r²SCAN gives hexagonal BaSe2Zr [P63/mmc] a heat of formation of -1.65 eV atom⁻¹.

MACE-MPA-0 (machine-learned potential) predicts that orthorhombic Al2Ga3N3O3 [Pmm2] has an isotropic shear modulus μ (Hill approximation) of 45.95 GPa, a Hill-averaged Young's modulus of 120.4 GPa, a largest normal-mode wavenumber at the simulation cell's Brillouin-zone center of 786.4 cm-1, an alloy formation enthalpy from the Pmm2 parent compounds Al5N3O3 and Ga5N3O3 of 16.66 meV/atom, a VRH Poisson's ratio of 0.310 and a polycrystalline longitudinal elastic wave velocity vl of 6.201 km/s.

HSE06 predicts that SnBi4O7 [P-3m1] (remark: doubtful) has a computed energy gap of 0.28 eV.

r2SCAN+SOC predicts that HgZn3S2Te2 [P3m1] has a heat of formation of -0.54 eV atom⁻¹.

MACE-MPA-0 (machine-learned potential) gives Au2AgSn [Pm] (remark: doubtful) a bulk modulus B0 of 72 GPa.

PBEsol predicts that trigonal CdCl6RhTl [P312] (remark: doubtful: two programs disagree under PBEsol) has a mh* (harmonic average over directions) of 2.867 m_e.

HSE06 predicts that trigonal BaCd2N2 [P-3m1] has a lattice parameter along the a axis of 3.871 Å, a c-axis lattice parameter of 6.845 Å, a calculated density of 7.294 g/cm³ and an average nearest-neighbor distance of 2.447 Å.

PBEsol gives cubic Cd3O4Zn [P-43m] (ε_biax = +1% in the (110) plane) a cell volume per atom of 15.0 Å^3/atom.